Calculated properties

Calculations on Eu2Sn in P63/mmc with r2SCAN meta-GGA yield a Sn-projected spin moment magnitude from a calculation with spin-orbit coupling of 0.18 μ_B and a total spin moment (SOC included) of 13.99 μB per formula unit. With r2SCAN meta-GGA, we obtain for Al2Ru2SrB in P4/mmm a L* of 66, an a* of 3, a CIE 1976 b* coordinate of -4 and a C* (CIELAB color) of 5. Calculations on BiGaPt5 in P4/mmm with HSE06 hybrid DFT yield a calculated VBM–CBM gap of 0.00 eV. Calculations on C12H10O4PbS2 in C2/c with r²SCAN+rVV10 yield a nearest-neighbour bond length d(H–C) of 1.08 Å, a nearest-neighbour bond length d(C–O) of 1.29 Å, a shortest C–C distance of 1.35 Å, a nearest-neighbour bond length d(C–S) of 1.70 Å and a nearest-neighbour bond length d(Pb–O) of 2.39 Å.